Computed values

When the reaction O-MoCl4* + H2O → O-MoCl3(OH)* + HCl (co-reactant's ligand exchange; following O-H* + MoCl5 → O-MoCl4* + HCl; the grafted Mo is bonded to one O of the surface) on α-cristobalite SiO2(101) with single silanols (one OH per surface Si) at 4.9 per nm² (1.63 nm² slab cell) is calculated with HSE06-D3(BJ)//r2SCAN+rVV10 (remark: not checked against measurements), the energy of adsorption before reaction, with negative values for bound states is -0.98 eV, the ΔE_rxn from the separated reactants to the separated products is 0.22 eV, the reaction energy for the lowest-energy site found, between separated reactants and separated products is 0.06 eV, the reaction energy excluding product desorption (separated reactants to adsorbed products) is -0.27 eV and the ΔE_des of the gaseous product is 0.49 eV.
When the etch step (*Ge)2SiCl2 + Cl2(g) → (*Ge)SiCl3 + *GeCl (Cl2 breaking the Si-Ge back bond; once the site has reacted with 1 Cl2; Ge in place of three of the site's Si neighbours) on Si(100)(2×1)-Cl, one Cl atop each dimer atom (lateral cell area of 1.18 nm²) is calculated with HSE06-D3(BJ)//r2SCAN+rVV10 (remark: not checked against measurements; includes the strain of a crowded layer), the energy of adsorption before the reaction step (negative if bound) is -0.22 eV and the ΔE_rxn (separated reactants → product) is -2.42 eV.